Compound & Method & Remark & Result \\
\hline
O diffusion along the Σ9 (221)[1$\bar{1}$0] STGB in fcc Cu & DFT-r2SCAN & this method missed its lab check & migration barrier of the interstitial O (along [1-10]) 0.13 eV; migration barrier of the interstitial O (along [11-4]) 0.99 eV \\
lattice diffusion of O in fcc Ag & DFT-r2SCAN & this method missed its lab check & migration barrier of the interstitial O 0.47 eV \\
O diffusion along the Σ7 (321)[-111] symmetric tilt grain boundary in bcc Mo & DFT-PBEsol & the same calculation in r2SCAN missed its lab check & migration barrier of the interstitial O (along [-111]) 0.48 eV; migration barrier of the interstitial O (along [1-45]) 2.52 eV \\